## monoclinic C₈H₆Se₂ in P2₁/c, at 3 GPa
HSE06+D3(BJ) results
remark: without LO-TO splitting
ω_max(Γ): 3287 cm-1

## ErSc2Ga4 in I4/mmm
r2SCAN results
largest single-site spin moment (m_max): 2.612 μB

## orthorhombic ordered Ba₀.₂₅Sr₀.₇₅O₂ in Fmmm, -1% uniaxial strain along [001]
PET-OMAD-S (machine-learned potential) results
mean atomic volume: 15 Å³/atom

## Sc2CrNi9 in P4/mmm
r2SCAN results
electronic density of states near the Fermi level (within about 0.4 eV): 0.866 states/eV per atom
spin polarization ratio near the Fermi energy: 53.39 %
largest single-site spin moment (m_max): 2.593 μB

## ZrTiGeSi3 in C2, +2.4% uniaxial strain along [001]
LDA results
electronic density of states near the Fermi level (within about 0.2 eV): 0.359 states/eV per atom
strain-induced change in total energy: 7.806 meV per atom
uniaxial tensile stress (negative in compression): 6.733 GPa

## Zr4GaSi in I422, at 3 GPa
HSE12 results
mean atomic volume: 19 Å³/atom

## Hf7Rh6 in R-3m
PBEsol+DMFT results
largest lasting magnetic moment of any d shell in the paramagnetic regime: 0.024 μB
instantaneous d-shell moment (maximum over sites): 1.235 μB
m*/m_band: 1.029

## rhombohedral CdInAsS in R3m
PET-MAD-S 1.6 (machine-learned potential) results
arithmetic mean of the Voigt and Reuss shear moduli: 20.13 GPa
E_Hill: 53.96 GPa
C11: 88.76 GPa
C12: 42.15 GPa
C13: 37.44 GPa
C33: 95.85 GPa

## orthorhombic ordered Cs₁.₅Rb₀.₅IrClBr₅ in Pmm2, at 4 GPa
PBEsol results
electronic density of states near the Fermi level (within about 0.4 eV): 0.643 states/eV per atom

## tetragonal FeAu₈ in I4/mmm
MACE-MPA-0 (machine-learned potential) results
remark: without LO-TO splitting
ω_max(Γ): 128 cm-1

## CsRbBrI in P4/mmm, -2% uniaxial strain along [100]
PET-OMAD-S (machine-learned potential) results
remark: without LO-TO splitting
ω_max(Γ): 85 cm-1

## MgCo2Ge in P4/mmm
MACE-MPA-0 (machine-learned potential) results
arithmetic mean of the Voigt and Reuss shear moduli: 73.52 GPa
E_Hill: 188.1 GPa
C11: 252.9 GPa
C12: 82.13 GPa
C13: 108.0 GPa
C33: 182.9 GPa

## monoclinic TiAsS₄ in P2/m
rev-vdW-DF2 results
formation energy: -0.8 eV atom⁻¹

## monoclinic SrCr₂O₅ in P2₁/m, on the lattice of SrV2O5
HISS results
remark: doubtful
calculated VBM–CBM gap: 3.0 eV

## monoclinic Mn₂NbVO₈ in P2/m
PBEsol results
D_calc: 5.328 g/cm^3
mean nearest-neighbour distance: 1.916 Å
lattice parameter a: 4.534 Å
b: 2.890 Å
c-axis length: 9.081 Å
angle between the a and c axes of the conventional cell: 90.82 deg

## trigonal Ag₃In₂ in P3̄m1
r2SCAN results
D_calc: 8.697 g/cm^3
mean nearest-neighbour distance: 2.815 Å
lattice parameter a: 4.643 Å
c-axis length: 5.659 Å
mean radius of the first coordination shell around the silver site: 2.913 Å

## tetragonal LaBaO₂Br in I4mm
PBEsol+D3 results
calculated E_g^dir: 3.360 eV

## orthorhombic ordered Co₂Sn₀.₅Ge₀.₅ in Pmc2₁
WC results
calculated VBM–CBM gap: 0.0 eV

## orthorhombic Co₃GeSi in Cmcm
PBEsol results
mean atomic volume: 12 Å³/atom

## AuAs3O6 in P2/m
PBEsol results
remark: doubtful
ε_∞ (isotropic average): 7.124
long-wavelength index of refraction (isotropic average): 2.669

## trigonal BaMoPO₆ in P312
PBEsol+SOC results
net magnetic moment μ: 0.1 Bohr magnetons per atom

## WMoSe3Te in P-3m1
r2SCAN+rVV10 results
lattice parameter a: 3.366 Å
c-axis length: 26.83 Å
D_calc: 8.131 g/cm^3
mean nearest-neighbour distance: 2.569 Å

## φ-AgIn₂, -1.5% uniaxial strain along [001]
r2SCAN results
D_calc: 8.357 g/cm^3
mean nearest-neighbour distance: 2.919 Å
longest Ag bond length in the first coordination shell: 2.966 Å
mean ε_trans: 0.557 %

## orthorhombic Eu₂BiSb₂ in Immm, +1% uniaxial strain along [010]
r2SCAN results
net magnetic moment μ: 2.7 Bohr magnetons per atom

## ScTeCl, sheet
r2SCAN results
remark: doubtful
CBM depth below vacuum: 4.5 eV

## Cd7S5SeTe in R3m
r2SCAN results
mean atomic volume: 22 Å³/atom

## GaAl2Sb3 in P63mc
r2SCAN results
formation energy: -0.2 eV atom⁻¹

## rhombohedral Ca₃SO₆ in R3̄
r2SCAN results
CBM effective mass: 0.90 m0

## orthorhombic CdBe₄S₃Te₂ in Imm2, +3.38% shear strain between [001] and [100]
HLE16 results
hole effective mass m_h* harmonically averaged over directions: 0.557 m0

## tetragonal Ta₅Mn₄Ir in P4/mmm
PBEsol results
formation energy: -0.3 eV atom⁻¹

## Sr2Pt3LiBi4 in P-4m2
r2SCAN+SOC results
electronic density of states near the Fermi level (within about 0.2 eV): 0.374 states/eV per atom

## orthorhombic BaPb₄Te₅ in Immm
r2SCAN results
remark: doubtful
CBM effective mass: 0.17 m0